DFT results

Crystal, Space group, Case, Functional, Result
Mn8Nb3Ru, "P3m1, no. 156", -, r²SCAN, N_4d(E_F) of Nb in states/(eV·Nb atom) 0.73; N_3d(E_F) of Mn in states/(eV·Mn atom) 0.43; N_4d(E_F) of Ru in states/(eV·Ru atom) 0.56
CrSiV6, "Pm-3, no. 200", -, r²SCAN, magnetic moment on the vanadium atom -0.21 μB; magnetic moment on the chromium atom 1.74 μB
CoSe3TlZr, "P2_1/m, no. 11", -, r2SCAN+rVV10, NN Co–Se separation 2.41 angstrom; NN Zr–Se separation 2.62 angstrom; NN Tl–Se separation 3.17 angstrom
C8H14N2O2, "P-1, no. 2", -, r2SCAN+rVV10, mean atoms-in-molecules (AIM) charge on C 0.36 e; mean atoms-in-molecules (AIM) charge on H 0.05 e; mean atoms-in-molecules (AIM) charge on O -0.91 e; mean atoms-in-molecules (AIM) charge on N -0.89 e
BaCa2Mg3, "P4/mmm, no. 123", -, r²SCAN, absorption cross section per unit volume of a small sphere in water from 400 to 700 nm 34 μm²/μm³; absorption cross section per unit volume of a small sphere in water from 700 to 1350 nm 8.4 μm²/μm³
Nd2PmSe6Tl3, "C2/m, no. 12", -, r2SCAN+rVV10, valence-band separation E_v1 − E_v2 1.03 eV
I6MgSc2, "C2/m, no. 12", -, r2SCAN+rVV10, density-of-states mass m_d* for holes 2.5 m₀; valence band effective density of states N_v at 300 K 1e+20 cm^-3; splitting between the top valence band and the next same-spin band 0.01 eV
As4Hg2SiSn, "I-4, no. 82", Mössbauer hyperfine parameters of 119Sn, r2SCAN+rVV10, tin isomer shift referenced to SnO2 or CaSnO3 1.88 mm/s; electric quadrupole splitting at the tin nucleus 0.08 mm/s; V_zz at the Sn nucleus -0.92 ×10²¹ V/m²; η of the EFG at Sn 0.00
Au4CaSn5, "Immm, no. 71", -, r²SCAN, electron occupation of the 5d subshell per gold atom 9.6; occupied Au 5d band center relative to the Fermi level -5.16 eV; electron occupation of the 5s subshell per tin atom 1.7; occupied Sn 5s band center relative to the Fermi level -7.19 eV; electron occupation of the 5p subshell per tin atom 2.7; occupied Sn 5p band center relative to the Fermi level -3.18 eV
AgAsO3, R-3, -, r²SCAN, formation energy per atom -0.99 eV atom⁻¹
K4O8Pb3, "R-3m, no. 166", -, HSE, calculated minimum direct energy gap 1.93 eV; calculated SOC-corrected band gap 1.94 eV; calculated SOC-corrected minimum direct gap 1.94 eV
Na2SiP2, Ibam, -, r2SCAN shifted to the HSE06 gap, "calculated E_onset − E_g 0.84 eV; E_onset (direct absorption, α = 10/μm) 2.88 eV; α_direct at λ = 589 nm 0.057 per μm; limiting efficiency of a 0.5-micrometre-thick solar cell based on the direct absorption spectrum 9.8 %"
AgGe3Pt4Sr2, "P-4m2, no. 115", -, r²SCAN, CIE 1976 lightness 77; a* value 2; yellowness (b*) 9; C* (CIELAB color) 9
Au2Mg3PtY3, "P-62m, no. 189", -, r²SCAN, formation energy per atom -0.82 eV atom⁻¹
AgAu12In6, "P-1, no. 2", -, r²SCAN, N_4d(E_F) of Ag in states/(eV·Ag atom) 0.072; N_5d(E_F) of Au in states/(eV·Au atom) 0.086; N_5s(E_F) of In in states/(eV·In atom) 0.16; N_5p(E_F) of In in states/(eV·In atom) 0.36
Ga3Ni2Pd, "P4/mmm, no. 123", -, r²SCAN, V_zz at the Ni nucleus 0.05 ×10²¹ V/m²; η of the EFG at Ni 0.00; magnitude of the Ni quadrupole coupling constant 0.208 MHz; highest pure quadrupole resonance frequency of nickel 0.104 MHz; V_zz at the Pd nucleus 3.48 ×10²¹ V/m²; η of the EFG at Pd 0.00
InSbF4, P21/c, -, HSE, calculated bandgap energy 3.83 eV
F7PaTl2, "C2/c, no. 15", -, r²SCAN, V_zz at the Tl nucleus -4.06 ×10²¹ V/m²; η of the EFG at Tl 0.73; V_zz at the Pa nucleus 45.9 ×10²¹ V/m²; η of the EFG at Pa 0.39
AgLaPt4, "F-43m, no. 216", -, r²SCAN, nearest-neighbour spacing d(Pt–Pt) 2.68 angstrom; NN Pt–Ag separation 3.16 angstrom; NN La–Pt separation 3.17 angstrom
Sc4Pd3Cu, P4/mmm, -, r²SCAN, mean atoms-in-molecules (AIM) charge on Sc 1.57 e; mean atoms-in-molecules (AIM) charge on Pd -1.62 e; mean atoms-in-molecules (AIM) charge on Cu -1.44 e
Ac5Np2O12, "P1, no. 1", -, r2SCAN+U, mean Ac Bader volume 23.1 Å³; mean Np Bader volume 15.7 Å³; mean O Bader volume 16.9 Å³
N4ScTi2Zr, "P2/m, no. 10", -, r²SCAN, electron occupation of the 2p subshell per nitrogen atom 4.2; occupied N 2p band center relative to the Fermi level -5.07 eV
Mg2Pt5GaB2, P4/mbm, -, r²SCAN, electron occupation of the 2p subshell per boron atom 2.7; occupied B 2p band center relative to the Fermi level -5.76 eV
Al3Ba3In8, "C2/m, no. 12", -, r²SCAN, reflectivity at 450 nm 66 %; reflectivity at 550 nm 63 %; reflectivity at 633 nm 64 %; reflectivity at 650 nm 64 %